Simulation summary

MACE-MPA-0 (machine-learned potential) run on LaScNi2Sn2 (space group P-3m1) finished: Voigt–Reuss–Hill shear modulus = 42.11 GPa, aggregate Young's modulus Y (VRH) = 108.2 GPa, C11 = 169.2 GPa, C12 = 70.05 GPa, C13 = 48.96 GPa, C33 = 108.0 GPa
PET-OMAD-S (machine-learned potential) run on Ti5VC3 (space group P31m) (remark: doubtful: the cell is unstable against strain in DFT) finished: Voigt–Reuss–Hill shear modulus = 66.44 GPa, aggregate Young's modulus Y (VRH) = 172.7 GPa, C11 = 332.5 GPa, C12 = 78.17 GPa, C13 = 53.66 GPa, C33 = 269.6 GPa